DFT results

Yttrium substituting for zirconium complexed with a missing oxygen atom in HfZrO4 [Pc] (alloy with ordered site occupancies, energetically preferred defect structure taken separately for each charge) was studied in HSE (remark: the supercell may bias an open shell's anisotropy; not checked against measurements), where its slope of the defect formation energy versus biaxial strain in the (001) plane (tensile positive) for charge state 0 equals -43 meV/% and its strain coefficient of the formation energy for uniaxial stress along [100], tension positive, charge state q = 0 equals -9 meV/%.
Fluorine substituting for oxygen complexed with hafnium substituting for yttrium in cubic Y2O3 (energetically preferred configuration in each charge state) was studied in HSE (remark: the supercell may bias an open shell's anisotropy; not checked against measurements), where its minimum dE_f/dε over defect orientations for biaxial tensile strain in the (001) plane, q = -1, E_F at the VBM equals -56 meV/%, its (dE_f/dε_∥)_max over orientations, (001) biaxial strain, tension positive, q = -1, E_F = E_VBM equals -17 meV/%, its strain derivative of the defect formation energy for uniaxial stress along [110] (tensile strain positive), charge state -1, E_F at the VBM, minimum over defect orientations equals -47 meV/% and its max. dE_f/dε over orientations (uniaxial stress ∥ [110], tensile ε > 0, q = -1, E_F = E_VBM) equals 29 meV/%.
Hafnium substituting for aluminum complexed with a missing oxygen atom in θ-Al2O3 [C2/m] (energetically preferred configuration in each charge state) was studied in DD-r2SCAN (remark: the supercell may bias an open shell's anisotropy; not checked against measurements), where its slope of the defect formation energy versus biaxial strain in the (001) plane (tensile positive) for charge state 0 equals -169 meV/% and its strain coefficient of the formation energy for uniaxial stress along [100], tension positive, charge state q = 0 equals -6 meV/%.
Iron substituting for gallium complexed with an interstitial hydrogen atom in monoclinic Ga2O3 (energetically preferred configuration in each charge state) was studied in DD-r2SCAN (remark: the supercell may bias an open shell's anisotropy; not checked against measurements), where its slope of the defect formation energy versus biaxial strain in the (001) plane (tensile positive) for charge state 0 equals -143 meV/% and its strain coefficient of the formation energy for uniaxial stress along [100], tension positive, charge state q = 0 equals -47 meV/%.